Simulation summary

In2Mn2O7 [Fd-3m] by DFT (r2SCAN) → E_f -1.95 eV per atom
Co2CaSi2 [I4/mmm] by DFT (r2SCAN) → E_f -0.55 eV per atom
Ti2HfC3 [Immm] by DFT (PBEsol) → total magnetic moment per atom 0.00 Bohr magnetons per atom
PdMg31Ge16 [I-43m] by B3LYP → crystal density 3.20 g/cm3, energy above the convex hull of competing phases 26 meV per atom
Zn2GeSe4 [I-42m], neutral zinc monovacancy (V_Zn), in the zinc-rich limit by r2SCAN+rVV10 → formation energy 3.49 eV
Pt2CoHf [P4/mmm], double counting: fixed, kelvin: 600 by r2SCAN+DMFT at 600 K with a fixed double counting → spectral weight on magnetic ions normalised to the total at the poorer edge of the DMFT energy gap, assigned 0 if there is no gap or a broad band sets it 0.00 %
Al32Zn8Ni16La8C [Fmmm], spin polarization neglected by DFT (r2SCAN) → average volume per atom 16.7 A^3/atom
ZnSiAsP [I212121] by derived from HSE06, and from the study of doping limits (r2SCAN, against HSE06's band edges) → separation of the n-type and p-type Fermi-level pinning energies 1.90 eV
AlZn2Sr2 [Immm], compare: elements by DFT-LDA → LDA equilibrium volume 24.32 A^3/atom, E_f (LDA) -0.245 eV per atom
HfAs2 [Pnma] by r2SCAN, from the elastic constants → polycrystalline longitudinal sound velocity 4.89 km s⁻¹, polycrystalline shear wave velocity v_s 2.89 km s⁻¹, Debye temperature θ_D calculated from elastic constants 358 K
RbV4O8 [I4/m] by DFT (r2SCAN) → E_f -2.61 eV per atom
MgAg2GeTe4 (101) surface [I-4] by r2SCAN+rVV10 (remark: may be polar) → surface energy γ 0.44 J/m²
Ag4TeO5 [C2/c], neutral Ag vacancy by DFT (r2SCAN) → net magnetic moment of the vacancy supercell relative to the pristine supercell 0.00 μ_B
Sn8MnGe7F48 [Fmmm] by r2SCAN0 → crystal density 3.55 g/cm3, energy above the convex hull of competing phases 94 meV per atom
CuY2Ge3 [Fmmm], dilute solid solution of iron by DFT (PBEsol) → solution energy of Fe on the Cu site 0.23 eV, enthalpy of solution of Fe substituting for Cu at the solubility limit 0.56 eV, relaxation volume of Fe on the Cu site 1.1 Å^3
SrHfO3 [R-3] by hybrid DFT (HSE06) → total magnetic moment per atom 0.00 Bohr magnetons per atom